Simulation summary

crystal & symmetry & case & theory & remark & result \\
\hline
ZrAu6Ag & C2/m & neutral Au vacancy (next to 1 Ag, 8 Au and 3 Zr), 32-atom cell & DFT-PBEsol & - & DOS within ~0.4 eV of EF 0.414 states/eV per atom \\
Ca2Pd4Ga3Sb & P-4m2 & neutral Ca monovacancy, 30-atom supercell & DFT-r2SCAN & - & DOS within ~0.4 eV of EF 0.421 states/eV per atom \\
Ge8Si5C3 & Cm & - & HSE12s & - & DOS within ~0.4 eV of EF 0.059 states/eV per atom \\
CaNiCuSi2 & I-4m2 & neutral Ca monovacancy, 25-atom supercell & DFT-PBEsol & - & DOS within ~0.4 eV of EF 0.502 states/eV per atom \\
Y4AuGaO & P21/m & neutral Au-on-Ga antisite, 28-atom cell & optB88-vdW & - & DOS within ~0.4 eV of EF 0.586 states/eV per atom \\
V3W3N4 & P4mm & - & HSE12 & - & DOS within ~0.4 eV of EF 0.323 states/eV per atom \\
Pd2AgCu9Sn4 & Pm & Au incorporated on the Cu sublattice (site 3 of 9), 1/18 substitution & DFT-PBEsol & - & DOS within ~0.4 eV of EF 0.305 states/eV per atom \\
MgPt4Zn2Ge & P4/mmm & Ni incorporated on the Zn sublattice (next to 4 Ge and 8 Pt), dopant: Ni, 25% & DFT-PBEsol & - & DOS within ~0.4 eV of EF 0.364 states/eV per atom; spin polarization P close to the Fermi level -5.58 %; total magnetic moment per cell 0.234 μB; max. atomic spin moment ms 0.169 μB \\
WTiO4 & I-4m2 & F incorporated on the O sublattice (next to 2 Ti and 1 W), dopant: F, 25% & DFT-r2SCAN & - & DOS within ~0.4 eV of EF 0.299 states/eV per atom \\
SrGa2Al6 & P4/mmm & - & DFT-PBEsol & - & DOS within ~0.4 eV of EF 0.412 states/eV per atom \\
YPtAs & P6_3/mmc & Hf incorporated on the Y sublattice (site 1 of 2), 1/12 substitution & DFT-PBEsol & - & DOS within ~0.4 eV of EF 0.292 states/eV per atom \\
ZrPtPd2 & P4/mmm & - & HSE12s & doubtful: the average over energy may be far from the value at the Fermi level itself, and can even change the other way & DOS within ~0.4 eV of EF 0.359 states/eV per atom \\
Ti5Co3 & P63/mcm & neutral Ti interstitial, 32-atom cell & TM & - & DOS within ~0.4 eV of EF 0.962 states/eV per atom \\
SrCa11 & P4/mmm & - & AM05 & - & DOS within ~0.4 eV of EF 1.128 states/eV per atom \\
CaNb6Sn6 & P6/mmm & Pb substituting for Sn (site 2 of 3), 1 in 18 & DFT-PBEsol & - & DOS within ~0.4 eV of EF 0.530 states/eV per atom \\
Hf2TiV2S10 & P-3m1 & Nb incorporated on the vanadium sublattice, 1/6 substitution & r2SCAN+rVV10 & - & DOS within ~0.4 eV of EF 0.290 states/eV per atom; spin polarization P close to the Fermi level 80.32 %; total magnetic moment per cell 6.001 μB; max. atomic spin moment ms 1.446 μB \\
Ta3Co5 & Cmmm & - & DFT-PBEsol & - & DOS within ~0.4 eV of EF 0.918 states/eV per atom \\
Cu2Al5 & R-3m & - & r2SCAN+rVV10 & - & DOS within ~0.4 eV of EF 0.327 states/eV per atom \\
NbMo3S6Se2 & Pm & Sb incorporated on the Se sublattice (next to 1 Mo and 2 Nb), 1/4 substitution & r2SCAN+D3(BJ) & - & DOS within ~0.4 eV of EF 0.229 states/eV per atom \\
HfCo2Al5 & I4/mmm & Mn substituting for Co, 1 in 8 & DFT-r2SCAN & - & DOS within ~0.4 eV of EF 0.361 states/eV per atom; spin polarization P close to the Fermi level 1.37 %; total magnetic moment per cell 6.196 μB; max. atomic spin moment ms 3.319 μB \\
Ag3BiTe4 & C2/m & - & DFT (LDA) & - & DOS within ~0.4 eV of EF 0.418 states/eV per atom \\
Mo3VSe3Te5 & P3m1 & neutral vanadium on the Se site (site 1 of 3), 36-atom supercell & rVV10 & doubtful & DOS within ~0.4 eV of EF 0.292 states/eV per atom; spin polarization P close to the Fermi level -4.93 %; total magnetic moment per cell 1.601 μB; max. atomic spin moment ms 0.808 μB \\
BaAu2GaGe & I-4m2 & - & DFT-PBEsol & - & DOS within ~0.4 eV of EF 0.474 states/eV per atom; VRH shear modulus G 26.17 GPa; Hill Young's modulus EH 70.30 GPa; C11 122.4 GPa; C12 42.48 GPa; C13 61.76 GPa \\
hexagonal close-packed Ni & - & substitutional Ir, 1/36 substitution & DFT (LDA) & - & DOS within ~0.4 eV of EF 1.709 states/eV per atom; spin polarization P close to the Fermi level -58.33 %; max. atomic spin moment ms 0.648 μB \\
UNi4In & F-43m & Cd substituting for In, 1 in 4 & DFT (LDA) & doubtful & DOS within ~0.4 eV of EF 1.758 states/eV per atom; total magnetic moment per cell 0.003 μB \\
Mg2Cu3P & P6_3/mmc & Cd incorporated on the Mg sublattice, 1/12 substitution & DFT-r2SCAN & - & DOS within ~0.4 eV of EF 0.210 states/eV per atom \\
ZrAuCu & P-6m2 & Cd incorporated on the Cu sublattice, 1/12 substitution & SOGGA11 & - & DOS within ~0.4 eV of EF 0.607 states/eV per atom \\
rhombohedral MoB2 & - & Zr incorporated on the Mo sublattice, 1/8 substitution & DFT-PBEsol & - & DOS within ~0.4 eV of EF 0.271 states/eV per atom \\
Zr5AlSn3 & P6_3/mcm & - & DFT (LDA) & - & DOS within ~0.4 eV of EF 0.677 states/eV per atom \\
ZrTi2VN4 & F222 & neutral Ti monovacancy (site 2 of 2), 32-atom supercell & r2SCAN+rVV10 & - & DOS within ~0.4 eV of EF 0.320 states/eV per atom; spin polarization P close to the Fermi level 4.65 %; total magnetic moment per cell 0.763 μB; max. atomic spin moment ms 1.724 μB \\
Zr2SbP & P63/mmc & Sc substituting for Zr, 1 in 16 & LAK & - & DOS within ~0.4 eV of EF 0.343 states/eV per atom \\
Na3HgF6 & R3 & neutral Na monovacancy (site 1 of 3), 30-atom supercell & r2SCAN-L & doubtful: the average over energy may be far from the value at the Fermi level itself, and can even change the other way & DOS within ~0.4 eV of EF 0.568 states/eV per atom \\